Compound  Space group  Case  Method  Remark  Result
orthorhombic HfO2  Pca21, no. 29  Sr-Ti pair (Sr_Hf–Ti_Hf), ground-state configuration in each charge state  DD-r2SCAN  the pair may not be bound; its two charges lie on unlike sites or axes; not checked against measurements  transition level above valence band (-2/-3) 4.49 eV; pressure coefficient of the transition level's height above the valence band (-2/-3) 25 meV/GPa; pressure coefficient of the transition level's depth below the conduction band (-2/-3) -14 meV/GPa
amorphous In-Ga-Zn oxide (In:Ga:Zn = 1:3:2)  -  O atom (of a hydroxyl; neighbours Zn at 2.01 Å (which has 4 O), In at 2.21 Å (5 O), Zn at 2.23 Å (4 O); H at 0.971 Å; 0.97 Å from the defect) at interstitial H (charge +1; as a hydroxyl; nearest metals Zn at 2.4 Å, In at 2.5 Å, Zn at 2.6 Å, Ga at 2.8 Å and Zn at 3.5 Å)  LAK with a full core hole on r2SCAN geometries  such values missed their lab check; a learned potential made the glass  shift of the onset of the O K-edge absorption (relative to the same atom without the defect) 2.26 eV; shift of the centroid of the O K-edge absorption (relative to the same atom without the defect) 0.80 eV
bare anatase TiO2(101)  -  F atom (bonded to C; one of 5 alike) of intact adsorbed hexafluoroacetylacetone (enol), coverage 0.86 per nm²  r2SCAN ΔSCF on r2SCAN+rVV10 geometries  its lab check passed, but had no case like this; at best metastable, as a reacted form is lower  core-level F 1s binding energy (from the vacuum level of the adsorbate-free surface, calibrated to one measured line) 693.67 eV
(101)-oriented alpha-cristobalite SiO2 with 4.9 Q3 Si-OH surface sites per nm²  -  band of the Si-O stretch of OH bonded to Si (mixed with the motion of the slab's own bonds; bend of OH bonded to Si; the higher in wavenumber of 2 such; 3 modes per cell) at the reacting site before the step O-SiMe3* + [AlMe2(OiPr)]2 → O-Al2Me3(OiPr)2* + SiMe4 (earlier: SiMe3(NMe2) binds at O-H and loses NMe2 as HNMe2), 1.6 nm² surface cell  r2SCAN+rVV10  not checked against measurements  infrared intensity (per cell, field normal to the surface) 14 km/mol
diffusion of the interstitial C along the coincidence interface of RhAl(110) with O-terminated α-quartz SiO2(0001)  -  10:6 supercell match, relative rotation 0°, with the strain (0.9% and -1.1%) applied to SiO2  DFT-r2SCAN  this method missed its lab check; an idealized interface; metastable, as the host can rebuild around the defect  segregation energy from the same defect in bulk RhAl (negative if bound) -4.10 eV
zircon-type HfSiO4  -  B-Si pair (B_Si–Si_Hf), charge 0, spin 1/2, about C1 symmetry, nucleus: Si with 5 O at 1.68 to 1.86 Å, part of the defect, 1.68 Å from the atom with the most spin  DFT-HSE06  a lower, rearranged state exists; the isotropic part lacks core polarization  isotropic ²⁹Si hyperfine coupling a 39.8 MHz; axial ²⁹Si hyperfine coupling b (A∥ = a + 2b) 0.98 MHz
an O vacancy near the interface of amorphous SiO2 on β-Ga2O3(-201)  -  3.7 Å into the β-Ga2O3 from interface 1, at a site bonded to 3 Ga  TASK  one site in one model; a metastable level in HSE06; not converged with the cell's size; the same calculation in HSE06 missed its lab check  transition level above valence band of β-Ga2O3 (+1/0) 1.56 eV
cubic Cu  Fm-3m, no. 225  W_Cu–W_Cu defect pair, 4.42 Å pair in a 108-site cell, parent sites 4.37 Å apart, 2 host atoms common to both first shells  DFT-r2SCAN  -  change in the relaxation volume on pairing 0.0 Å³; largest displacement of a host atom 0.05 Å; Bader charge of W 0.56 e; shortest W-Cu distance 2.56 Å; displacement of W off the lattice site 0.02 Å